LAK on r²SCAN geometries run on non-crystalline InGaZnO₄ formed by cooling at 3 kelvin per picosecond, nearest metal to an H on metal at interstitial H (charge -1) (remark: such values missed their lab check; a learned potential made the glass; most sites include a lasting rearrangement of the glass; most sites probably have a lower form) finished: average absolute value of e²qQ/h (C_Q) for ⁶⁷Zn at 15 such sites occupied by zinc = 19.6 MHz, minimum magnitude of the ⁶⁷Zn quadrupolar coupling constant C_Q over 15 sites where that atom is Zn = 6.2 MHz, largest absolute ⁶⁷Zn quadrupole coupling constant C_Q among 15 sites occupied by Zn = 36.5 MHz, 1σ scatter of absolute ⁶⁷Zn C_Q values over 15 sites occupied by Zn = 9.8 MHz, size of the quadrupole coupling C_Q of ⁶⁷Zn (mean over the 10 sites where it's bonded to 3 O and 1 H) = 20.2 MHz, size of the quadrupole coupling C_Q of ⁶⁷Zn (mean over the 5 sites where it's bonded to 4 O and 1 H) = 18.5 MHz
LAK on r²SCAN geometries run on amorphous indium gallium zinc oxide with an atomic ratio of In:Ga:Zn = 1:1:2, nearest metal to an H on metal at an O vacancy holding two H (charge 0) (remark: such values missed their lab check; a learned potential made the glass; some sites include a lasting rearrangement of the glass) finished: average absolute value of e²qQ/h (C_Q) for ⁶⁷Zn at 4 such sites occupied by zinc = 19.1 MHz, minimum magnitude of the ⁶⁷Zn quadrupolar coupling constant C_Q over 4 sites where that atom is Zn = 13.1 MHz, largest absolute ⁶⁷Zn quadrupole coupling constant C_Q among 4 sites occupied by Zn = 34.0 MHz, 1σ scatter of absolute ⁶⁷Zn C_Q values over 4 sites occupied by Zn = 10.0 MHz
LAK on r²SCAN geometries run on amorphous Ga-Zn oxide (Ga:Zn = 1:1), metal with a share of the trapped electrons at interstitial H (charge -1; with two electrons trapped on metals) (remark: such values missed their lab check; a learned potential made the glass; some sites may ionize in a larger cell; most sites include a lasting rearrangement of the glass; most sites are probably less stable than at charge +1) finished: average absolute value of e²qQ/h (C_Q) for ⁶⁷Zn at 10 such sites occupied by zinc = 22.1 MHz, minimum magnitude of the ⁶⁷Zn quadrupolar coupling constant C_Q over 10 sites where that atom is Zn = 13.1 MHz, largest absolute ⁶⁷Zn quadrupole coupling constant C_Q among 10 sites occupied by Zn = 40.8 MHz, 1σ scatter of absolute ⁶⁷Zn C_Q values over 10 sites occupied by Zn = 8.8 MHz, mean abs(C_Q) of ⁷¹Ga for 6 sites with Ga as that atom = 26.7 MHz, absolute ⁷¹Ga C_Q (lowest of 6 sites where that metal is Ga) = 20.7 MHz
DFT (r2SCAN) run on amorphous indium gallium zinc oxide with an atomic ratio of In:Ga:Zn = 1:1:4, metal atom (of those within 4 Å) whose 1s level changes most at an O vacancy (charge +2) (remark: such values missed their lab check; a learned potential made the glass; some sites include a lasting rearrangement of the glass) finished: average absolute value of e²qQ/h (C_Q) for ⁶⁷Zn at 11 such sites occupied by zinc = 43.8 MHz, minimum magnitude of the ⁶⁷Zn quadrupolar coupling constant C_Q over 11 sites where that atom is Zn = 19.0 MHz, largest absolute ⁶⁷Zn quadrupole coupling constant C_Q among 11 sites occupied by Zn = 54.8 MHz, 1σ scatter of absolute ⁶⁷Zn C_Q values over 11 sites occupied by Zn = 12.2 MHz, size of the quadrupole coupling C_Q of ⁶⁷Zn (mean over the 7 sites where it's bonded to 3 O) = 50.6 MHz, size of the quadrupole coupling C_Q of ⁶⁷Zn (mean over the 4 sites where it's bonded to 4 O) = 32.1 MHz
DFT (r2SCAN) run on amorphous ternary oxide containing gallium and zinc in a mole ratio of 1 to 5, metal with a share of the trapped electrons at interstitial H (charge -1; with two electrons trapped on metals) (remark: such values missed their lab check; a learned potential made the glass; some sites may ionize in a larger cell; most sites include a lasting rearrangement of the glass; most sites are probably less stable than at charge +1) finished: average absolute value of e²qQ/h (C_Q) for ⁶⁷Zn at 12 such sites occupied by zinc = 26.8 MHz, minimum magnitude of the ⁶⁷Zn quadrupolar coupling constant C_Q over 12 sites where that atom is Zn = 15.4 MHz, largest absolute ⁶⁷Zn quadrupole coupling constant C_Q among 12 sites occupied by Zn = 39.7 MHz, 1σ scatter of absolute ⁶⁷Zn C_Q values over 12 sites occupied by Zn = 9.3 MHz, size of the quadrupole coupling C_Q of ⁶⁷Zn (mean over the 3 sites where it's bonded to 2 O) = 39.2 MHz, size of the quadrupole coupling C_Q of ⁶⁷Zn (mean over the 9 sites where it's bonded to 3 O) = 22.7 MHz
HSE06 on r²SCAN geometries run on amorphous In-Ga-Zn oxide (In:Ga:Zn = 1:3:6), nearest metal to an H on metal at an O vacancy holding one H (charge -1; with two electrons trapped on metals) (remark: such values missed their lab check; a learned potential made the glass; some sites may ionize in a larger cell; some sites include a lasting rearrangement of the glass; most sites are probably less stable than at charge +1) finished: average absolute value of e²qQ/h (C_Q) for ⁶⁷Zn at 4 such sites occupied by zinc = 17.3 MHz, minimum magnitude of the ⁶⁷Zn quadrupolar coupling constant C_Q over 4 sites where that atom is Zn = 14.1 MHz, largest absolute ⁶⁷Zn quadrupole coupling constant C_Q among 4 sites occupied by Zn = 19.0 MHz, 1σ scatter of absolute ⁶⁷Zn C_Q values over 4 sites occupied by Zn = 2.2 MHz